According to DD-r2SCANH with spin-orbit coupling, Ruddlesden–Popper antiperovskite Li7O2Br3 has an excess of the least direct gap over the band gap by DD-r2SCANH of 0.19 eV.
At the DD-r2SCANH level, NaVO2(OH)2 (space group P212121) shows an excess of the least direct gap over the band gap by DD-r2SCANH of 0.00 eV.
At the DD-r2SCANH with spin-orbit coupling level, LaOI (space group P4/nmm) shows an excess of the least direct gap over the band gap by DD-r2SCANH of 0.00 eV.
According to DD-r2SCANH, wurtzite AlP (space group P63mc) has an excess of the least direct gap over the band gap by DD-r2SCANH of 0.77 eV.
At the DD-r2SCANH level, farringtonite Mg3(PO4)2 (space group P21/c) shows an excess of the least direct gap over the band gap by DD-r2SCANH of 0.03 eV.
According to DD-r2SCANH, Ca2Al6O11 (space group P42/mnm) has an excess of the least direct gap over the band gap by DD-r2SCANH of 0.00 eV.
According to DD-r2SCANH with spin-orbit coupling, CsCl-type CsH (space group Pm-3m) has an excess of the least direct gap over the band gap by DD-r2SCANH of 0.00 eV.
According to DD-r2SCANH, LiTiO(PO4) (space group P21/c) has an excess of the least direct gap over the band gap by DD-r2SCANH of 0.03 eV.
At the DD-r2SCANH with spin-orbit coupling level, Cs4Li3F7 (space group P321) shows an excess of the least direct gap over the band gap by DD-r2SCANH of 0.08 eV.
According to DD-r2SCANH, Ca3(BO3)2 (space group R-3c) has an excess of the least direct gap over the band gap by DD-r2SCANH of 0.02 eV.
At the DD-r2SCANH level, SiNF (space group Pca21) shows an excess of the least direct gap over the band gap by DD-r2SCANH of 0.12 eV.
According to DD-r2SCANH with spin-orbit coupling, BiCuO2 (space group C2/c) has an excess of the least direct gap over the band gap by DD-r2SCANH of 0.42 eV.
According to DD-r2SCANH with spin-orbit coupling, CsSb2F7 (space group C2/c) has an excess of the least direct gap over the band gap by DD-r2SCANH of 0.04 eV.
According to DD-r2SCANH, calcite-type AlBO3 (space group R-3c) has an excess of the least direct gap over the band gap by DD-r2SCANH of 0.11 eV.
According to DD-r2SCANH with spin-orbit coupling, BiCdO2Cl (space group P21/m) has an excess of the least direct gap over the band gap by DD-r2SCANH of 0.13 eV.
At the DD-r2SCANH with spin-orbit coupling level, LaY2O3Br3 (space group C2/m) shows an excess of the least direct gap over the band gap by DD-r2SCANH of 0.00 eV.
At the DD-r2SCANH level, AlOF (space group Pmmn) shows an excess of the least direct gap over the band gap by DD-r2SCANH of 0.00 eV.
According to DD-r2SCANH with spin-orbit coupling, PoOCl2 (space group P21/m) has an excess of the least direct gap over the band gap by DD-r2SCANH of 0.02 eV.
At the DD-r2SCANH with spin-orbit coupling level, Li2SrSnS4 (space group I-42m) shows an excess of the least direct gap over the band gap by DD-r2SCANH of 0.00 eV.
According to DD-r2SCANH with spin-orbit coupling, Na2MoO4 (space group Fddd) has an excess of the least direct gap over the band gap by DD-r2SCANH of 0.03 eV.
According to DD-r2SCANH, LiScTiO4 (space group P4122) has an excess of the least direct gap over the band gap by DD-r2SCANH of 0.00 eV.
According to DD-r2SCANH with spin-orbit coupling, TlPb2O2Cl3 (space group C2/m) has an excess of the least direct gap over the band gap by DD-r2SCANH of 0.31 eV.
At the DD-r2SCANH with spin-orbit coupling level, SrY2O4 (space group Fd-3m) shows an excess of the least direct gap over the band gap by DD-r2SCANH of 0.26 eV.
At the DD-r2SCANH with spin-orbit coupling level, CaSnSiO5 (space group C2/c) shows an excess of the least direct gap over the band gap by DD-r2SCANH of 0.12 eV.